First-principles data

With r²SCAN ΔSCF on r²SCAN+rVV10 geometries, we obtain for an O atom (in H3O2Si; bonded to O and Si) of the adsorbed product of the step O-SiH3* + H2O2 → O-SiH2(OOH)* + H2 (earlier: SiH3(NiPr2) binds at O-H and loses NiPr2 as HNiPr2) on α-cristobalite SiO$_2$ (101) with silanol number α$_{OH}$ = 4.9 nm⁻² (single silanols) (surface concentration Γ = 0.61 nm⁻²) (remark: its lab check passed, but had no case like this; the product may have lower forms) an initial-state part of the O 1s shift (relative to the substrate's own line) of 1.09 eV.